{"formula": "Ga4InP2As3", "sg": "R3m", "case": "ε_biax = -2.4% in the (0001) plane", "xc": "r²SCAN", "remark": "without LO-TO splitting", "highest-frequency Γ mode without LO–TO splitting [cm^-1]": 384}
{"formula": "CoPt7Ge2", "sg": "Cm", "xc": "PBEsol", "remark": "without LO-TO splitting", "highest-frequency Γ mode without LO–TO splitting [cm^-1]": 271}